PET-MAD-S 1.6 (machine-learned potential) predicts that face-centered cubic elemental silver (-1.5% biaxial strain in the (111) plane) has an E_strain of 3.997 meV per atom and a half-trace of the in-plane stress tensor (compression negative) of -2.522 GPa.
PBEsol predicts that BeCu2SiS4 (I-42m) (+1% biaxial strain in the (100) plane) has an E_strain of 1.230 meV per atom and a half-trace of the in-plane stress tensor (compression negative) of 1.201 GPa.
LDA predicts that rock-salt PbSe (Fm-3m) (+2.4% biaxial strain in the (110) plane) has an E_strain of 10.14 meV per atom and a half-trace of the in-plane stress tensor (compression negative) of 2.372 GPa.
r²SCAN+D3(BJ) predicts that CuAu-ordered CuInS2 (P-4m2) (+0.5% biaxial strain in the (001) plane) has an E_strain of 0.177 meV per atom and a half-trace of the in-plane stress tensor (compression negative) of 0.388 GPa.
CHGNet 0.3.0 (machine-learned potential) gives CaZrGeO5 (C2/c) (+1.6% biaxial strain in the (001) plane) an E_strain of 3.302 meV per atom and a half-trace of the in-plane stress tensor (compression negative) of 2.336 GPa.
HSE06 predicts that NiAs-type SnCu (+2% biaxial strain in the (0001) plane) (remark: doubtful) has an E_strain of 8.390 meV per atom.
PBEsol predicts that Ba2WO5 (Pnma) (+3.6% uniaxial strain along [100]) has an E_strain of 4.971 meV per atom and a uniaxial stress σ (positive in tension) of 2.446 GPa.
r²SCAN+rVV10 predicts that InSe (indium(II) selenide) (C2/m) (-1.5% biaxial strain in the (100) plane) (remark: doubtful: it relaxed to a cell whose proportions differ from the given one's by over 8%) has an E_strain of 2.220 meV per atom and a half-trace of the in-plane stress tensor (compression negative) of -0.925 GPa.
PBEsol predicts that ScInN2 (P3m1) (-4.5% uniaxial strain along [1-100]) has an E_strain of 12.60 meV per atom and a uniaxial stress σ (positive in tension) of -5.709 GPa.
r²SCAN-L gives ScInSe2 (P6_3/mmc) (+1% biaxial strain in the (0001) plane) an E_strain of 1.150 meV per atom and a half-trace of the in-plane stress tensor (compression negative) of 0.830 GPa.
r²SCAN+D3(BJ)-ATM predicts that Ti2Ge5C7 (R3m) (+2.4% biaxial strain in the (0001) plane, other dimensions held) has an E_strain of 19.35 meV per atom and a half-trace of the in-plane stress tensor (compression negative) of 9.997 GPa.
r²SCAN gives TlScF6 (R-3) (+3.6% uniaxial strain along [0001]) an E_strain of 2.060 meV per atom and a uniaxial stress σ (positive in tension) of 1.331 GPa.